DFT results

[SevenNet-l3i5 (machine-learned potential)] stannite Ag2ZnSiSe4 in I-42m, -1.5% biaxial strain in the (001) plane, other dimensions held: strain energy per atom = 3.832 meV/atom, mean biaxial stress (tension positive) = -1.690 GPa
[MACE-MPA-0 (machine-learned potential)] SrPbHf2O6 in Imm2, no. 44, +1.5% biaxial strain parallel to (100), zero out-of-plane strain: strain energy per atom = 7.279 meV/atom, mean biaxial stress (tension positive) = 5.252 GPa
[r2SCAN+rVV10] ordered Ga1.5Al1.5P2N in P3m1, no. 156 (remark: doubtful: it includes the strain energy of another functional's geometry): ΔH_f = -0.56 eV atom⁻¹
[r2SCAN+rVV10] MgIrRuMnC in Pmmm, no. 47 (remark: not the ground state): D(E) averaged from about 0.2 eV below to about 0.2 eV above E_F = 0.446 states/eV per atom, spin polarization near E_F = 23.32 %, largest single-site spin moment (m_max) = 3.281 μB